Computed values

Task: estimate the PET-MAD-S 1.6 (machine-learned potential) result for La3ScZn4 (P4/mmm).
Answer: E_f -0.3 eV atom⁻¹

Task: estimate the MS2 result for HfS2Cl2 (C2/m) (remark: doubtful: it includes the strain energy of another functional's geometry).
Answer: E_f -1.5 eV atom⁻¹

Task: estimate the PBEsol result for SrSnS2 (Cm).
Answer: E_f -1.3 eV atom⁻¹

Q: What does r2SCAN give for MnFeTi3O8 (Cm) (remark: not the ground state)?
A: The E_f is -2.8 eV atom⁻¹.

Task: estimate the PBEsol result for Fe6NiPtN2 (Fm-3m).
Answer: E_f -0.2 eV atom⁻¹

Task: estimate the HSE06 result for La2ScTe2S2 (I4/mmm) (remark: doubtful: it includes the strain energy of another functional's geometry).
Answer: E_f -2.0 eV atom⁻¹

Q: What does r2SCAN+D3(BJ) give for TiTaW (P3m1)?
A: The E_f is 0.0 eV atom⁻¹.

Task: estimate the HSE06 result for RhAsTe (P213).
Answer: E_f -0.7 eV atom⁻¹

Task: estimate the WC result for Ti6P2O (C2/m).
Answer: E_f -1.4 eV atom⁻¹

Task: estimate the r2SCAN result for NbRhNi2 (Pmmn).
Answer: E_f -0.4 eV atom⁻¹

Task: estimate the r2SCAN+rVV10 result for PbMnBr4 (P2/m).
Answer: E_f -1.3 eV atom⁻¹

Q: What does PBEsol give for scheelite-type SrMoO4 (I41/a)?
A: The E_f is -2.6 eV atom⁻¹.
Measurements on SrMoO4 (I41/a) find a formation enthalpy of -369.8 kcal/mol (298 K).